NiAs-type CrSb in P63/mmc, spins alternating (0001) planes / DFT (PBEsol) (remark: doubtful: it includes the strain energy of another functional's geometry) / energy relative to the ferromagnetic start -122.6 meV per Cr atom